DFT results

crystal & space group & case & functional & remark & γ$_{surf}$ [J/m²] & experimental value \\
\hline
ZrGeO4 & I41/a & (001) surface, 8.0 Å film & DFT (PBE) & - & 0.84 & - \\
(11$\bar{2}$0) WSiC$_{2}$ surface & R3m, #160 & film thickness 6.2 Å & PET-OMAD-S (machine-learned potential) & - & 2.24 & - \\
Ga4AlP5 & R3m & (11-20) surface, 7.7 Å film & PET-OMAD-S (machine-learned potential) & - & 0.90 & - \\
Ga3PSb2 & Imm2 & (100) surface, 8.3 Å film & DFT (PBEsol) & - & 0.59 & - \\
(010) InAl$_{3}$AsBi$_{3}$ surface & Cm, #8 & film thickness 8.9 Å & DFT (PBEsol) & - & 0.40 & - \\
(001) PdNiGe surface & P4/nmm, #129 & film thickness 6.3 Å & DFT (PBEsol) & doubtful: it includes the strain energy of another functional's geometry & 1.26 & - \\
YNi$_{2}$B$_{2}$C (yttrium nickel borocarbide) & I4/mmm, #139 & (100) facet, film thickness 3.5 Å & DFT (PBE) & - & 2.06 & - \\
Cs$_{2}$SiF$_{6}$ (cesium fluorosilicate) & Fm$\bar{3}$m, #225 & (110) facet, film thickness 12.5 Å & PET-MAD-S 1.6 (machine-learned potential) & - & 0.21 & - \\
(11$\bar{2}$0) Tl$_{2}$VCS surface & P$\bar{6}$m2, #187 & film thickness 6.9 Å & DFT (PBEsol) & - & 0.30 & - \\
(110) InAl$_{2}$N$_{3}$ surface & Cmc2$_{1}$, #36 & film thickness 9.8 Å & SevenNet-l3i5 (machine-learned potential) & - & 1.68 & - \\
(001) monoclinic zirconium dioxide surface & - & film thickness 7.8 Å & PET-OMat-S (machine-learned potential) & - & 1.16 & ZrO2 (monoclinic, P21/c): mean surface energy 2.9 J/m² (surface enthalpy, hydrated surface, averaged over facets, calorimetry on nanoparticles) \\
(11$\bar{2}$0) InGaAlP$_{3}$ surface & P3m1, #156 & film thickness 8.0 Å & RPBE+D3 & doubtful: it includes the strain energy of another functional's geometry & 0.83 & - \\
(100) InCu$_{3}$O$_{2}$ surface & P2, #3 & film thickness 4.6 Å & DFT (PBE) & - & 0.37 & - \\
(10$\bar{1}$0) wurtzite gallium phosphide surface & - & film thickness 10.1 Å & revPBE+D3 & doubtful: it includes the strain energy of another functional's geometry & 0.91 & GaP (F-43m): surface energy 1.5 J/m² (single crystal, (110) face, indentation bend fracture) \\
wurtzite CdSe & P63mc & (10-10) surface, 7.6 Å film & WC & doubtful: it includes the strain energy of another functional's geometry & 0.29 & - \\
(100) HfPtGe$_{2}$ surface & Pmn2$_{1}$, #31 & film thickness 5.7 Å & AM05 & doubtful: it includes the strain energy of another functional's geometry & 1.53 & - \\
Pb6SSe2Te3 & C2/m & (010) surface, 6.6 Å film & DFT (PBEsol) & - & 0.53 & - \\
HfSiSe (hafnium silicon selenide) & P4/nmm, #129 & (100) facet, film thickness 3.6 Å & revPBE & doubtful: it includes the strain energy of another functional's geometry & 1.16 & - \\
(010) MgZnO$_{2}$ surface & Cmmm, #65 & film thickness 3.9 Å & DFT (PBE) & - & 3.11 & - \\
(11$\bar{2}$0) CaBe$_{2}$As$_{2}$ surface & P$\bar{3}$m1, #164 & film thickness 3.9 Å & WC & doubtful: it includes the strain energy of another functional's geometry & 0.79 & - \\
SnGeO4 & P21/c & (010) surface, 4.9 Å film & MACE-MPA-0 (machine-learned potential) & - & 1.07 & - \\
lautite (CuAsS) & - & (100) facet, film thickness 22.3 Å & DFT-LDA & - & 0.62 & - \\
(110) fluorite-type nickel disilicide surface & - & film thickness 11.5 Å & revPBE & doubtful: it includes the strain energy of another functional's geometry & 1.04 & - \\
(10$\bar{1}$0) MgZn$_{5}$O$_{6}$ surface & P31m, #157 & film thickness 4.9 Å & rigid-ion Morse (force field) & - & 1.28 & - \\